(CH₃)₂NNH₂ adsorbed on Ru(0001) precovered with 3.1 Me-amd per nm², 1.59 nm² cell, Me-amd: N,N'-dimethylacetamidinate by optB88-vdW//rev-vdW-DF2 (remark: the same calculation in rev-vdW-DF2 missed its lab check on clean surfaces; the clean surface's cell may differ in width) -> change in adsorption energy from the clean surface (positive if weaker) 1.37 eV
RhH(CO)₄ adsorbed on O-precovered Rh(111) with 7.9 O atoms per nm², simulation cell of 1.01 nm² in the surface plane by r2SCAN+rVV10//rev-vdW-DF2 (remark: the same calculation in rev-vdW-DF2 missed its lab check on clean surfaces; a ligand is bound by another atom than usual; the layer rearranges into a higher form than its reference, and a lower one may exist; an adsorbed state may be short-lived; it may split as it lands; a bond is so stretched that an adsorbate may be little more than its pieces; the search may have missed a lower arrangement of the layer; the slab's lower magnetic state isn't used; it binds differently on the clean surface) -> change in adsorption energy from the clean surface (positive if weaker) 1.98 eV
BH₃ adsorbed on the Mo(110) surface with 2.3 preadsorbed acetylacetonate ligands per nm², 1.75 nm² cell, acac: acetylacetonate by r2SCAN+rVV10//rev-vdW-DF2 (remark: the same calculation in rev-vdW-DF2 missed its lab check on clean surfaces; the layer has a lower arrangement that the search missed; the clean surface's cell may differ in width) -> change in adsorption energy from the clean surface (positive if weaker) -0.04 eV
O(ads) on Ir(111) carrying 1.9 preadsorbed hfac ligands per square nanometre, 1.61 nm² cell, hfac: hexafluoroacetylacetonate by RPBE//rev-vdW-DF2 (remark: the same calculation in rev-vdW-DF2 missed its lab check on clean surfaces; the clean surface's cell may differ in width) -> change in adsorption energy from the clean surface (positive if weaker) 0.19 eV
SiHI₂ on Ni/Si-terminated NiSi(111) with preadsorbed acac (1.9 nm⁻²), 1.54 nm² cell, acac: acetylacetonate by RPBE//rev-vdW-DF2 (remark: the same calculation in rev-vdW-DF2 missed its lab check on clean surfaces; an adsorbed state may be short-lived; the clean surface's cell may differ in width) -> change in adsorption energy from the clean surface (positive if weaker) 0.48 eV
Ru(tmm)(CO)3 adsorbed on Al-terminated RuAl(100) precovered with 22.3 Ru per nm², 1.61 nm² cell, tmm: trimethylenemethane by rev-vdW-DF2 (remark: this method missed its lab check on clean surfaces; an adsorbed state may be short-lived; it may split as it lands; the search may have missed a lower arrangement of the layer; it binds differently on the clean surface) -> change in adsorption energy from the clean surface (positive if weaker) -3.91 eV